Simulation summary

rhombohedral CdSnO3 (R-3c), (0001) in-plane biaxial strain of +1%; r2SCAN; a 5.626 angstrom; unit-cell edge length c 13.70 angstrom; mass density 7.403 g/cm3; nearest-neighbor distance averaged over all atoms 2.102 angstrom; shortest bond length from Sn to its first coordination sphere 2.076 angstrom; longest Sn–neighbour distance in the first coordination sphere 2.076 angstrom [measured: unstrained CdSnO3 (perovskite type, Pnma): density = 7.615 g/cm³ (X-ray cell volume)]
Ni7Mg (Fm-3m); r2SCAN (remark: doubtful); Hill-averaged shear modulus G_H 85.85 GPa; VRH-averaged elastic modulus E 222.3 GPa; C11 243.5 GPa; C12 148.6 GPa; C44 127.5 GPa; Hill-averaged Poisson ratio 0.294
trigonal HgBe7S5Se3 (P3m1); r2SCAN+rVV10; electron effective mass m* 0.91 m0
orthorhombic CsScSe2 (Immm), at 8 GPa; HSE06; onset energy of strong light absorption (abs. coeff. 10/μm) 3.141 eV; reflectivity R(λ = 589 nm) 17.80 %; real refractive index (589 nm) 2.460; imaginary refractive index (589 nm) 0.001; real refractive index (193 nm) 1.999; imaginary refractive index (193 nm) 1.302